Within r²SCAN+rVV10, the (001) surface of ScGa2AlO6 [C2/c] (7.7 Å film) is found to have an electron affinity χ of 3.72 eV.
Within r2SCAN, the (010) surface of AgSbS2 [Pnma] (9.6 Å film) is found to have an electron affinity χ of 4.05 eV.
The (100) surface of BaVNiAs2 [I-4m2] (7.9 Å film) was studied in HSE06 (remark: doubtful), where its electron affinity χ equals 3.40 eV.
Within HSE03, the (010) surface of Li2PbGeS3Se [Cm] (18.4 Å film) is found to have an electron affinity χ of 2.90 eV.
Within rev-vdW-DF2, the (100) surface of Mg2TaN3 [Cmc21] (5.1 Å film) is found to have an electron affinity χ of 2.47 eV.
The (11-20) surface of trigonal Cs3Cl2Br [P-3m1] (12.4 Å thick film) was studied in SCAN, where its electron affinity χ equals 1.02 eV.
The (110) surface of cubic Fr2PdH6 [Fm-3m] (9.6 Å thick film) was studied in MS1, where its electron affinity χ equals 1.30 eV.
Within HSE06, a freestanding sheet of titanium disulfide (TiS2) is found to have an electron affinity χ of 5.49 eV.
The (110) surface of tetragonal Al2SiSe [I-42d] (4.0 Å thick film) was studied in HSE06, where its electron affinity χ equals 3.69 eV.
Within mBEEF, the (11-20) surface of hexagonal CsRbY2Se4 [P-6m2] (8.4 Å thick film) is found to have an electron affinity χ of 1.93 eV.
Within PBEsol, the (100) surface of orthorhombic strontium peroxide (SrO2) [Immm] (10.5 Å thick film) is found to have an electron affinity χ of 1.62 eV.
The (010) surface of monoclinic Ga2Ti2O7 [P21/c] (9.8 Å thick film) was studied in r2SCAN, where its electron affinity χ equals 4.52 eV.
Within LDA, the (110) surface of monoclinic MgGa2GeO6 [C2/c] (12.9 Å thick film) is found to have an electron affinity χ of 5.43 eV.
The (11-20) surface of trigonal In3AlAs2Sb2 [P3m1] (6.6 Å thick film) was studied in PBEsol, where its electron affinity χ equals 4.35 eV.
Within HSE06, the (100) surface of orthorhombic MgPb2S3 [Immm] (7.9 Å thick film) is found to have an electron affinity χ of 2.75 eV.
Within HSE06, the (010) surface of orthorhombic HfSiC2 [Pmc21] (6.2 Å thick film) is found to have an electron affinity χ of 3.12 eV.
Within HSE06, the (010) surface of monoclinic CaHOAt [C2/m] (8.3 Å thick film) is found to have an electron affinity χ of 1.96 eV.
Within r²SCAN+D4, the (100) surface of orthorhombic Mg2CdS2Se [Cmc21] (12.3 Å thick film) is found to have an electron affinity χ of 3.31 eV.
Within PBEsol, the (11-20) surface of rhombohedral Cs4RbCuSb2 [R-3m] (12.7 Å thick film) is found to have an electron affinity χ of 1.70 eV.
Within LDA, a sheet of NbS2Br2 [C2/m] (1 layer) is found to have an electron affinity χ of 4.22 eV.
Within MS2, the (11-20) surface of trigonal barium titanium selenide (BaTiSe3) [P3m1] (6.8 Å thick film) is found to have an electron affinity χ of 3.61 eV.
Within TASK, the (11-20) surface of hexagonal ScSH [P-6m2] (5.2 Å thick film) is found to have an electron affinity χ of 2.99 eV.
Within r²SCAN+D3(BJ), a freestanding sheet of stibnite antimony trisulfide (2L) is found to have an electron affinity χ of 4.06 eV.
The (010) surface of monoclinic CuMnBiSe3 [P21/m] (3.9 Å thick film) was studied in HISS (remark: not the ground state), where its electron affinity χ equals 4.08 eV.